ceria (CeO2) (space group Fm-3m), Ca-for-Ce substitution (Ca_Ce)
functional: r²SCAN
shortest Ca–O bond length, q = +1: 2.26 Å
Ca displacement from the ideal lattice site, charge state +1: 0.35 Å